DFT results

According to MACE-MPA-0 (machine-learned potential), the copper aluminum sulfide Cu<sub>3</sub>AlS<sub>4</sub> (I-42m) has a bulk modulus K of 76 GPa.

At the DFT-r2SCAN level, intermetallic MnCoNi<sub>4</sub> (Pmm2) (remark: doubtful: two programs disagree under PBEsol) shows a net spin moment of 1.40 Bohr magnetons per atom.

At the PET-MAD-S 1.6 (machine-learned potential) level, intermetallic CuSn<sub>4</sub> (Ccce) (-2% uniaxial strain along [010]) (remark: doubtful) shows a volume of 24.7 Å³/atom.

According to PBEsol on HSE06 bands+SOC, InGa2P2As (I-4m2) (at 3 GPa) has a spherically averaged electron mobility μ<sub>n</sub> (300 K) of 2410 cm2/V·s, an electron mobility perpendicular to the c axis at room temperature of 2586 cm2/V·s, an electron mobility along the c axis at room temperature of 2058 cm2/V·s, a Tr(μ<sub>h</sub>)/3 at room temperature of 401.6 cm2/V·s, an in-plane (ab) hole mobility at room temperature of 441.3 cm2/V·s and a hole mobility along the c axis at room temperature of 322.1 cm2/V·s.

At the DFT (LDA) level, the copper tin telluride Cu<sub>2</sub>SnTe<sub>3</sub> (Imm2) (remark: without LO-TO splitting) shows a highest Γ-point phonon frequency of 210 cm-1.

At the MACE-MPA-0 (machine-learned potential) level, TiV3 (P4/mmm) shows an enthalpy of formation of 0.08 eV per atom.

According to M08-SO, yttrium fluorosulfide (Pnma) has a theoretical min. direct gap of 6.908 eV.

At the rVV10 level, the hafnium indium nitride Hf<sub>2</sub>InN<sub>2</sub> (P2/m) shows a DOS near E<sub>F</sub> (about ±0.4 eV) of 0.302 states/eV per atom, a polycrystalline shear modulus in the Voigt-Reuss-Hill approximation of 52.90 GPa, a Hill-averaged Young's modulus of 128.8 GPa, a highest Gamma-point phonon wavenumber of the calculated cell of 609.9 cm-1, a Poisson's ratio ν<sub>H</sub> in the Hill approximation of 0.217 and a longitudinal wave velocity of the polycrystalline aggregate of 3.871 km/s.